First-principles data

DFT (r2SCAN) gives Mg2CdZnSe4 [R3m] (remark: doubtful) an ε_∞ (isotropic average) of 7.755 and a n_avg (long-wavelength limit, mean over directions) of 2.785.
r²SCAN+D3(BJ)-ATM predicts that Ba₂Ag₂SeTeF₂ [P4mm] (under biaxial strain of +3% in the (100) plane, other dimensions fixed) has an E_strain of 14.40 meV/atom and an average of the two in-plane principal stresses (tension taken as positive) of 3.060 GPa.
DFT (r2SCAN) gives Sc4B2SbTe [P-6m2] a volume of 19.7 A^3/atom.
PET-MAD-S 1.6 (machine-learned potential) predicts that Nb₄AlSiN₂ [P-6m2] has an E_f of -0.81 eV per atom.
DFT (LDA) gives Cd₂AgSn [F-43m] (remark: without LO-TO splitting) a highest-frequency Γ mode without LO–TO splitting of 99 1/cm.
hybrid DFT (HSE06) gives CaLaAu2As2 [P-3m1] an E_f of -1.02 eV per atom.
DFT (r2SCAN) predicts that MgCd₃S₄ [P3m1] (under uniaxial strain of +1.5% in the [0001] direction) has an average transverse strain of -0.480 %.
HSE12s gives Zr₂AsP [R3m] an electronic DOS in a window of about ±0.2 eV centered on the Fermi energy of 0.130 states/eV per atom.